Computed values

DFT (r2SCAN) run on amorphous In-Ga oxide (In:Ga = 1:5), O atom (bonded to 3 Ga; 3.93 Å from the defect) at interstitial H (charge -1; as a hydroxyl; nearest metals Ga at 2.3 Å, Ga at 2.5 Å, Ga at 2.6 Å, Ga at 2.7 Å and Ga at 2.7 Å) (remark: such values missed their lab check; a learned potential made the glass; metals trap two of the electrons, and in HSE06 such forms are almost never as stable as charge +1; includes a lasting rearrangement of the glass) finished: oxygen-17 quadrupolar coupling C_Q = 5.55 MHz, electric field gradient asymmetry parameter = 0.15
DFT (r2SCAN) run on In-Zn-O in the amorphous phase (In:Zn at. ratio 2:1), O atom (bonded to 2 In and 2 Zn; 3.08 Å from the defect) at an O vacancy holding one H (charge -1; as H on metal; the missing O was bonded to 3 In and 1 Zn; nearest metals In at 1.8 Å, In at 2.3 Å, Zn at 2.7 Å, In at 3.7 Å and In at 3.8 Å) (remark: such values missed their lab check; a learned potential made the glass; it may ionize in a larger cell; metals trap two of the electrons, and in HSE06 such forms are almost never as stable as charge +1) finished: oxygen-17 quadrupolar coupling C_Q = 3.67 MHz, electric field gradient asymmetry parameter = 0.32
r2SCAN with semicore states run on amorphous mixed oxide of indium, gallium and zinc in the atomic proportions 5:1:3, O atom (bonded to 2 In, 1 Ga and 1 Zn at 1.89 to 2.22 Å), defect-free, quenched sample 6 (remark: such values missed their lab check; a learned potential made the glass) finished: oxygen-17 quadrupolar coupling C_Q = 3.66 MHz
LAK on r2SCAN geometries run on amorphous In-Ga oxide (In:Ga = 2:1), O atom (bonded to 2 In and 1 Ga at 1.83 to 2.16 Å), defect-free, quenched sample 6 (remark: such values missed their lab check; a learned potential made the glass) finished: oxygen-17 quadrupolar coupling C_Q = 5.32 MHz
DFT (r2SCAN) run on Ga-Zn-O in the amorphous phase (Ga:Zn at. ratio 1:2), O atom (bonded to 2 Ga and 1 Zn; 3.37 Å from the defect) at interstitial H (charge +1; as a hydroxyl; nearest metals Zn at 2.3 Å, Zn at 2.4 Å, Ga at 2.5 Å, Zn at 2.8 Å and Zn at 3.0 Å) (remark: such values missed their lab check; a learned potential made the glass) finished: oxygen-17 quadrupolar coupling C_Q = 5.44 MHz, electric field gradient asymmetry parameter = 0.51
HSE06 on r2SCAN geometries run on Ga-Zn-O in the amorphous phase (Ga:Zn at. ratio 2:1), O atom (bonded to 1 Ga and 3 Zn; to 1 Ga and 2 Zn without the defect; 2.69 Å from the defect) at interstitial H (charge -1; as H on metal; nearest metals Ga at 1.6 Å, Zn at 1.8 Å, Ga at 2.9 Å, Ga at 3.2 Å and Zn at 3.2 Å) (remark: such values missed their lab check; a learned potential made the glass; usually not the lowest form at this charge; the sign means little, as η is near 1) finished: oxygen-17 quadrupolar coupling C_Q = 3.65 MHz
DFT (r2SCAN) run on Ga-Zn-O in the amorphous phase (Ga:Zn at. ratio 5:1), O atom (bonded to 2 Ga and 1 Zn; 3.49 Å from the defect) at interstitial H (charge -1; as a hydroxyl; nearest metals Zn at 2.5 Å, Ga at 2.5 Å, Ga at 2.6 Å, Ga at 2.6 Å and Ga at 2.8 Å) (remark: such values missed their lab check; a learned potential made the glass; metals trap two of the electrons; the sign means little, as η is near 1) finished: oxygen-17 quadrupolar coupling C_Q = 4.94 MHz, electric field gradient asymmetry parameter = 0.99
LAK on r2SCAN geometries run on amorphous mixed oxide of indium, gallium and zinc in the atomic proportions 1:4:1, O atom (bonded to 3 In; 3.13 Å from the defect) at interstitial H (charge +1; as a hydroxyl; nearest metals Zn at 2.4 Å, In at 2.7 Å, In at 2.8 Å, Zn at 2.9 Å and Ga at 3.2 Å) (remark: such values missed their lab check; a learned potential made the glass; the sign means little, as η is near 1) finished: oxygen-17 quadrupolar coupling C_Q = -3.13 MHz
HSE06 on r2SCAN geometries run on amorphous InGaZnO4 (cooled at 3 K/ps), O atom (bonded to 1 In, 2 Ga and 1 Zn; 2.79 Å from the defect) at an O vacancy with one H 4.4 Å away (charge +1; as H on metal; the missing O was bonded to 2 Ga and 1 Zn; the metals nearest to the vacant site are Ga at 1.8 Å, Ga at 2.0 Å, Zn at 2.7 Å, Zn at 2.9 Å and Zn at 3.2 Å) (remark: such values missed their lab check; a learned potential made the glass) finished: oxygen-17 quadrupolar coupling C_Q = 2.39 MHz
HSE06 on r2SCAN geometries run on amorphous In-Zn oxide (In:Zn = 1:2), O atom (bonded to 2 In and 2 Zn; 3.25 Å from the defect) at an O vacancy (charge 0; the missing O was bonded to 2 In and 2 Zn; nearest metals Zn at 1.5 Å, Zn at 1.6 Å, In at 2.3 Å, In at 2.6 Å and Zn at 2.9 Å) (remark: such values missed their lab check; a learned potential made the glass) finished: oxygen-17 quadrupolar coupling C_Q = -2.66 MHz
r2SCAN with semicore states run on Ga-Zn-O in the amorphous phase (Ga:Zn at. ratio 1:1), O atom (bonded to 2 Ga and 1 Zn at 1.85 to 1.94 Å), defect-free, quenched sample 4 (remark: such values missed their lab check; a learned potential made the glass) finished: oxygen-17 quadrupolar coupling C_Q = 5.60 MHz
r2SCAN with semicore states run on In-Ga-O in the amorphous phase (In:Ga at. ratio 3:1), O atom (bonded to 3 In and 1 Ga at 1.87 to 2.17 Å), defect-free, quenched sample 5 (remark: such values missed their lab check; a learned potential made the glass) finished: oxygen-17 quadrupolar coupling C_Q = 1.92 MHz
LAK on r2SCAN geometries run on amorphous mixed oxide of indium, gallium and zinc in the atomic proportions 2:3:1, O atom (bonded to 3 Ga at 1.83 to 1.89 Å), defect-free, quenched sample 8 (remark: such values missed their lab check; a learned potential made the glass) finished: oxygen-17 quadrupolar coupling C_Q = 5.48 MHz
HSE06 on r2SCAN geometries run on amorphous mixed oxide of indium, gallium and zinc in the atomic proportions 5:1:6, O atom (bonded to 2 In and 1 Ga; 3.50 Å from the defect) at interstitial H (charge +1; as a hydroxyl; nearest metals Ga at 2.6 Å, In at 2.7 Å, In at 2.8 Å, In at 2.9 Å and Zn at 3.3 Å) (remark: such values missed their lab check; a learned potential made the glass) finished: oxygen-17 quadrupolar coupling C_Q = 4.16 MHz
HSE06 on r2SCAN geometries run on amorphous mixed oxide of indium, gallium and zinc in the atomic proportions 3:2:1, O atom (bonded to 1 In, 2 Ga and 1 Zn; to 1 In, 1 Ga and 1 Zn without the defect; 2.75 Å from the defect) at interstitial H (charge -1; as H on metal; nearest metals In at 1.8 Å, In at 2.2 Å, Ga at 3.0 Å, Zn at 3.6 Å and In at 3.7 Å) (remark: such values missed their lab check; a learned potential made the glass; usually not the lowest form at this charge; includes a lasting rearrangement of the glass) finished: oxygen-17 quadrupolar coupling C_Q = 3.49 MHz
r2SCAN with semicore states run on amorphous Ga2O3, O atom (bonded to 3 Ga at 1.83 to 1.89 Å), defect-free, quenched sample 5 (remark: such values missed their lab check; a learned potential made the glass) finished: oxygen-17 quadrupolar coupling C_Q = 4.31 MHz
HSE06 on r2SCAN geometries run on Ga-Zn-O in the amorphous phase (Ga:Zn at. ratio 1:5), O atom (bonded to 1 Ga and 2 Zn; to 1 Ga and 3 Zn without the defect; 3.16 Å from the defect) at an O vacancy holding one H (charge -1; as H on metal; the missing O was bonded to 2 Ga and 1 Zn; nearest metals Ga at 1.6 Å, Zn at 2.0 Å, Ga at 2.9 Å, Zn at 3.0 Å and Zn at 3.3 Å) (remark: such values missed their lab check; a learned potential made the glass; metals trap two of the electrons, and in HSE06 such forms are almost never as stable as charge +1) finished: oxygen-17 quadrupolar coupling C_Q = -3.18 MHz
LAK on r2SCAN geometries run on amorphous mixed oxide of indium, gallium and zinc in the atomic proportions 3:1:1, O atom (neighbours Ga at 1.86 Å (which has 4 O), Zn at 1.92 Å (4 O), In at 2.09 Å (6 O); 2.47 Å from the defect) at an O vacancy holding two H (charge 0; as two H on metals; the missing O was bonded to 1 In and 2 Ga; nearest metals Ga at 2.0 Å, Ga at 2.2 Å, In at 2.7 Å, In at 3.4 Å and In at 3.6 Å) (remark: such values missed their lab check; a learned potential made the glass) finished: oxygen-17 quadrupolar coupling C_Q = 3.67 MHz, electric field gradient asymmetry parameter = 0.59
HSE06 on r2SCAN geometries run on In-Ga-O in the amorphous phase (In:Ga at. ratio 1:2), O atom (bonded to 2 Ga; 3.37 Å from the defect) at interstitial H (charge -1; as H on metal; nearest metals Ga at 1.8 Å, In at 2.1 Å, In at 2.4 Å, In at 3.3 Å and Ga at 3.5 Å) (remark: such values missed their lab check; a learned potential made the glass; usually not the lowest form at this charge; includes a lasting rearrangement of the glass; the sign means little, as η is near 1) finished: oxygen-17 quadrupolar coupling C_Q = 5.07 MHz
LAK on r2SCAN geometries run on amorphous mixed oxide of indium, gallium and zinc in the atomic proportions 4:1:1, O atom (bonded to 4 In at 2.10 to 2.25 Å), defect-free, quenched sample 7 (remark: such values missed their lab check; a learned potential made the glass) finished: oxygen-17 quadrupolar coupling C_Q = -2.09 MHz
DFT (r2SCAN) run on In-Ga-O in the amorphous phase (In:Ga at. ratio 1:1), O atom (bonded to 3 In; 2.88 Å from the defect) at an O vacancy holding two H (charge 0; as two H on metals; the missing O was bonded to 3 In and 1 Ga; nearest metals In at 1.9 Å, In at 2.1 Å, Ga at 2.4 Å, In at 2.5 Å and In at 3.9 Å) (remark: such values missed their lab check; a learned potential made the glass) finished: oxygen-17 quadrupolar coupling C_Q = 4.82 MHz, electric field gradient asymmetry parameter = 0.39
DFT (r2SCAN) run on amorphous mixed oxide of indium, gallium and zinc in the atomic proportions 1:3:6, O atom (bonded to 4 Zn; 3.05 Å from the defect) at interstitial H (charge -1; as a hydroxyl; nearest metals Ga at 2.3 Å, Zn at 2.3 Å, Zn at 2.6 Å, Zn at 2.7 Å and Zn at 2.8 Å) (remark: such values missed their lab check; a learned potential made the glass; metals trap two of the electrons, and in HSE06 such forms are almost never as stable as charge +1) finished: oxygen-17 quadrupolar coupling C_Q = -2.13 MHz, electric field gradient asymmetry parameter = 0.66
LAK on r2SCAN geometries run on amorphous form of In2O3, O atom (bonded to 4 In; 3.12 Å from the defect) at an O vacancy holding two H (charge +2; as one H on metal and a hydroxyl; the missing O was bonded to 4 In; nearest metals In at 2.0 Å, In at 2.3 Å, In at 2.4 Å, In at 2.9 Å and In at 4.0 Å) (remark: such values missed their lab check; a learned potential made the glass) finished: oxygen-17 quadrupolar coupling C_Q = 3.08 MHz
LAK on r2SCAN geometries run on amorphous In-Ga-Zn oxide (In:Ga:Zn = 2:1:2), O atom (bonded to 1 In, 1 Ga and 1 Zn at 1.84 to 2.11 Å), defect-free, quenched sample 5 (remark: such values missed their lab check; a learned potential made the glass) finished: oxygen-17 quadrupolar coupling C_Q = 5.12 MHz
LAK on r2SCAN geometries run on In-Zn-O in the amorphous phase (In:Zn at. ratio 1:5), O atom (bonded to 2 In and 2 Zn; 2.93 Å from the defect) at an O vacancy holding one H (charge +1; as H on metal; the missing O was bonded to 4 Zn; nearest metals Zn at 1.9 Å, Zn at 2.0 Å, Zn at 2.0 Å, Zn at 2.6 Å and In at 3.0 Å) (remark: such values missed their lab check; a learned potential made the glass; the sign means little, as η is near 1) finished: oxygen-17 quadrupolar coupling C_Q = 2.54 MHz
LAK on r2SCAN geometries run on amorphous In-Ga-Zn oxide (In:Ga:Zn = 1:2:1), O atom (bonded to 1 In and 2 Ga at 1.84 to 2.41 Å), defect-free, quenched sample 5 (remark: such values missed their lab check; a learned potential made the glass) finished: oxygen-17 quadrupolar coupling C_Q = 5.19 MHz
LAK on r2SCAN geometries run on amorphous mixed oxide of indium, gallium and zinc in the atomic proportions 1:1:2, O atom (bonded to 1 Ga and 3 Zn; 3.74 Å from the defect) at interstitial H (charge -1; as a hydroxyl; nearest metals Zn at 2.4 Å, Zn at 2.4 Å, Zn at 2.5 Å, Zn at 2.8 Å and In at 2.9 Å) (remark: such values missed their lab check; a learned potential made the glass; it may ionize in a larger cell; metals trap two of the electrons, and in HSE06 such forms are almost never as stable as charge +1; includes a lasting rearrangement of the glass) finished: oxygen-17 quadrupolar coupling C_Q = -1.90 MHz